Simulation summary

Calculations on the (110) orthorhombic IrPdSi2 surface (space group Pmc2_1) (9.0 Å film) with HSE06 yield a density of states within about 0.2 eV of the Fermi level of 0.301 states/eV per atom.
Calculations on the (11-20) rhombohedral BaNiGa2 surface (space group R-3m) (8.3 Å film) with r2SCAN (remark: doubtful) yield a density of states within about 0.2 eV of the Fermi level of 0.909 states/eV per atom.
With HSE06, we obtain for the (101) tetragonal TaCo4Al5 surface (space group P4/mmm) (8.3 Å film) a density of states within about 0.2 eV of the Fermi level of 0.311 states/eV per atom.
Calculations on a slab model of the (110) surface of Ca2Pd2In3 (about 8 Å thick (on the ordered crystal's own axes), with Ba for the outermost Ca) with HSE06 (remark: doubtful) yield a density of states within about 0.2 eV of the Fermi level of 0.414 states/eV per atom.
With PBEsol, we obtain for the (010) orthorhombic Mn2Fe3Al3 surface (space group Immm) (5.9 Å film) (remark: doubtful) a density of states within about 0.2 eV of the Fermi level of 1.065 states/eV per atom, a spin polarisation near the Fermi level of -29.40 % and a largest spin moment on one atom of 1.917 μB.
With PBEsol, we obtain for the (110) tetragonal Ta5WRu4 surface (space group P4/mmm) (6.8 Å film) a density of states within about 0.2 eV of the Fermi level of 0.780 states/eV per atom.
Calculations on a two-dimensional crystal of monoclinic ThBrCl (space group P2_1/m) (1 layer) with rev-vdW-DF2 yield a density of states within about 0.2 eV of the Fermi level of 0.478 states/eV per atom.
Calculations on tetragonal LaYInGa (space group P4mm) with r2SCAN yield a density of states within about 0.2 eV of the Fermi level of 0.562 states/eV per atom and a mean Fermi velocity of 4.099 10⁵ m/s.
With HSE06, we obtain for the (001) orthorhombic ZrMoGe surface (space group Pnma) (4.1 Å film) a density of states within about 0.2 eV of the Fermi level of 0.785 states/eV per atom.
With PBEsol, we obtain for the (110) cubic ZrMnRh2 surface (space group Fm-3m) (4.4 Å film) a density of states within about 0.2 eV of the Fermi level of 0.720 states/eV per atom, a spin polarisation near the Fermi level of -1.17 % and a largest spin moment on one atom of 3.845 μB.
Calculations on tetragonal LaIrPdGa2 (space group P4/nmm) with r²SCAN+SOC yield a density of states within about 0.2 eV of the Fermi level of 0.748 states/eV per atom.
With r²SCAN+rVV10, we obtain for NaPrS2 (space group R-3m) a density of states within about 0.2 eV of the Fermi level of 2.063 states/eV per atom, a mean Fermi velocity of 0.453 10⁵ m/s, a spin polarisation near the Fermi level of 100 % and a largest spin moment on one atom of 1.892 μB.
With optB88-vdW, we obtain for the (101) tetragonal PdAuAl4 surface (space group P4/mmm) (6.9 Å film) a density of states within about 0.2 eV of the Fermi level of 0.535 states/eV per atom.
Calculations on the (111) cubic RhIn2 surface (space group Fm-3m) (10.9 Å film) with PBEsol (remark: doubtful) yield a density of states within about 0.2 eV of the Fermi level of 0.518 states/eV per atom.
With BEEF-vdW, we obtain for the (100) tetragonal Zr2ZnIn surface (space group I4/mmm) (4.3 Å film) a density of states within about 0.2 eV of the Fermi level of 1.830 states/eV per atom.
Calculations on NbCuSe2 (space group P63mc) with PBEsol yield a density of states within about 0.2 eV of the Fermi level of 0.073 states/eV per atom.
With PBEsol, we obtain for a slab model of the (001) surface of Ni4Al (about 7 Å thick, with In for the outermost Al) a density of states within about 0.2 eV of the Fermi level of 1.340 states/eV per atom, a spin polarisation near the Fermi level of -44.27 % and a largest spin moment on one atom of 0.329 μB.
With HSE06, we obtain for cubic NbW2Mo (space group F-43m) a density of states within about 0.2 eV of the Fermi level of 0.362 states/eV per atom and a mean Fermi velocity of 8.901 10⁵ m/s.
With PBEsol, we obtain for orthorhombic La2FeGe4 (space group Amm2) a density of states within about 0.2 eV of the Fermi level of 0.653 states/eV per atom, a spin polarisation near the Fermi level of -22.74 %, a shear modulus (Hill average) of 47.68 GPa, a Young's modulus (Hill average) of 118.8 GPa, a largest spin moment on one atom of 1.417 μB and a Poisson's ratio (Hill average) of 0.246.
With r2SCAN, we obtain for the (110) tetragonal MgPt2Al surface (space group P4/mmm) (6.1 Å film) a density of states within about 0.2 eV of the Fermi level of 0.426 states/eV per atom.
Calculations on the (10-11) surface of Pt2Ag3 (space group R-3m) (9.6 Å film) with r2SCAN yield a density of states within about 0.2 eV of the Fermi level of 0.469 states/eV per atom.
With SOGGA, we obtain for a (11-20) film of Ni2CuIn2 (about 8 Å thick (on the ordered crystal's own axes)) a density of states within about 0.2 eV of the Fermi level of 0.631 states/eV per atom.
Calculations on hexagonal HfPtAl (space group P-62m) with PBEsol yield a density of states within about 0.2 eV of the Fermi level of 0.341 states/eV per atom.
Calculations on a slab model of the (001) surface of WCr (about 12 Å thick, with Mo for the outermost W) with HISS yield a density of states within about 0.2 eV of the Fermi level of 0.492 states/eV per atom.